Calculated properties

We ran HSE on the (10-10) surface plane of intermetallic Hf2V3Fe (space group P6_3/mmc) (t_film = 4.4 Å) (remark: doubtful: it includes the strain energy of another functional's geometry) and found that its surface energy per unit area is 2.38 J m⁻². When Mo3S4Se2TaTe2 (space group Cm) is calculated with r²SCAN (remark: doubtful: it includes the strain energy of another functional's geometry), the ΔEf is -0.78 eV/atom. We ran r²SCAN on ordered PbTe0.1S0.1Se0.8 (space group P-1) (remark: doubtful) and found that its direction-averaged hole mass mh (harmonic mean) is 0.139 m₀. When an In-for-Nb substitution (InNb) in Nb3Al2C (niobium aluminum carbide) (space group P4_132) (substitution level 1/12) is calculated with r²SCAN, the lattice parameter a is 7.121 Å, the average nearest-neighbor distance at the 2-coordinate dopant site is 2.362 Å and the lattice volume change on a per-atom basis is 1.117 %. When Y4HfC5 (space group I4/m) is calculated with HSE (remark: doubtful: it includes the strain energy of another functional's geometry), the ΔEf is -0.16 eV/atom. When the (100) surface plane of intermetallic Au4Ag5In (space group C2/m) (t_film = 7.2 Å) is calculated with SevenNet-l3i5 (machine-learned potential), the surface energy per unit area is 0.89 J m⁻². When Ca2Zn2S3O (space group Pmm2) is calculated with MACE-MPA-0 (machine-learned potential), the cell volume per atom is 18.3 Å3/atom. We ran MACE-MPA-0 (machine-learned potential) on HfNiGe2 (space group Pmn21) and found that its ΔEf is -0.37 eV/atom. When a C-for-N substitution (CN) (site 1 of 3) in As3Ga5InN3 (space group P3m1) (substitution level 1/12) is calculated with HSE, the calculated energy separation between the highest filled and lowest empty states is 0.000 eV. When zinc-blende MgSe (space group F-43m) is calculated with r²SCAN, the vL (polycrystal) is 4.765 km/s, the transverse acoustic velocity vT in polycrystalline form is 2.341 km/s and the Debye temperature from elastic constants is 263.6 K. We ran GGA-PBEsol on TaVO5 (space group P4/n) and found that its photon energy at which the absorption coefficient reaches 10 μm⁻¹ is 3.037 eV, its power reflection coefficient at 589 nm is 21.88 %, its refractive index n (λ = 589 nm) is 2.757, its 589 nm extinction coefficient is 0.030, its refractive index n (λ = 193 nm) is 1.750 and its 193 nm extinction coefficient is 1.510. We ran MACE-MPA-0 (machine-learned potential) on Ta4WMo5 (space group P4/mmm) and found that its bulk modulus K is 290 GPa. We ran HSE on the (110) surface plane of Ba2CaO6Se (space group Fm-3m) (t_film = 8.7 Å) and found that its mean NN distance is 2.021 Å, its slab thickness between the outermost nuclei is 8.125 Å and its shortest interatomic distance d_min is 1.716 Å. When the (100) surface plane of gallium tantalate (space group I4_1md) (t_film = 9.8 Å) is calculated with r2SCAN+D3(BJ)-ATM, the calculated minimum direct band gap is 2.357 eV. When a 2D sheet of Sn3ZnO4 (tin zinc oxide) (space group Amm2) (1-layer-thick film) is calculated with r2SCAN+D3(BJ), the direction-averaged hole mass mh (harmonic mean) is 5.066 m₀. When a 2D sheet of vanadium diselenide (space group P-6m2) (1-layer-thick film) is calculated with SCAN+rVV10, the net spin moment is 0.33 Bohr magnetons per atom. We ran PET-OMat-S (machine-learned potential) on MnFe2Co (space group Pmm2) and found that its bulk modulus K is 165 GPa. We ran PET-OMAD-S (machine-learned potential) on an As-for-Se substitution (AsSe) (site 1 of 4) in Pb7S3Se4 (space group Cm) (substitution level 1/12) and found that its energy of substitution is 1.21 eV. When the (100) surface plane of intermetallic La2Zn2In (space group P4/mbm) (t_film = 14.4 Å) is calculated with GGA-PBEsol, the surface energy per unit area is 1.04 J m⁻². When the (10-10) surface of WNi2 (space group P6/mmm) (14.0 Å film) is calculated with HSE (remark: doubtful: it includes the strain energy of another functional's geometry), the surface energy per unit area is 2.73 J m⁻². We ran GGA-PBEsol on ZrTi5Ga2C2 (space group Amm2) and found that its cell volume per atom is 14.3 Å3/atom. We ran HSE on a Ga-for-Zn substitution (GaZn) in ordered Cd0.5Zn0.5Se0.5Te0.5 (space group Pmn2_1) (12.5% Ga-doped) and found that its calculated largest Eg near the Fermi energy is 0.862 eV and its calculated energy separation between the highest filled and lowest empty states is 0.000 eV. We ran HSE on Sr2ZnPAs (space group P21/m) and found that its lattice parameter a is 7.521 Å, its lattice constant b is 4.228 Å, its unit-cell parameter c is 9.239 Å, its mass density is 4.098 g/cm³, its mean NN distance is 2.598 Å and its conventional unit cell angle β is 107.1 degrees. When the (001) surface plane of intermetallic Au5Zn2 (space group C2/c) (t_film = 11.0 Å) is calculated with r²SCAN, the surface energy per unit area is 0.90 J m⁻². When a neutral Zr vacancy (next to 7 Cu) in Zr4CoCu3 (space group Pmm2) (32-atom cell) is calculated with r²SCAN, the average outward displacement of the defect's nearest neighbors is -0.085 Å and the maximum host-atom displacement is 0.138 Å. When the (111) surface of Sc6Ga2N (space group Fm-3m) (10.0 Å film) is calculated with SOGGA (remark: doubtful: it includes the strain energy of another functional's geometry), the surface energy per unit area is 1.51 J m⁻². When TaV3Fe4P4 (space group Pm) is calculated with GGA-PBEsol, the cell volume per atom is 11.5 Å3/atom. When an Au-for-Co substitution (AuCo) in intermetallic HfFeCo4 (space group F-43m) (substitution level 1/16) is calculated with SCAN+rVV10, the near-Fermi-level density of states (DOS, window half-width ≈ 0.4 eV) is 0.885 states/eV per atom, the near-EF spin polarization is -53.66 %, the total spin magnetic moment of the cell is 33.42 Bohr magnetons and the largest single-site spin moment (m_max) is 3.094 Bohr magnetons. We ran GGA-PBEsol on a neutral Zr vacancy defect (VZr) in ZrTaC2 (zirconium tantalum carbide) (space group C2/m) (32-atom supercell) and found that its near-Fermi-level density of states (DOS, window half-width ≈ 0.4 eV) is 0.236 states/eV per atom. We ran PET-MAD-S 1.6 (machine-learned potential) on Y2ScIn2 (space group P4/mbm) and found that its ΔEf is -0.56 eV/atom. When Mg substituting for Cu in Cu3N (space group Pm-3m) (1 in 24) is calculated with HSE (remark: doubtful: it includes the strain energy of another functional's geometry), the energy of substitution is -0.11 eV. When intermetallic NbCu2 (space group I4/mmm) is calculated with r2SCAN+SOC, the ΔEf is 0.07 eV/atom.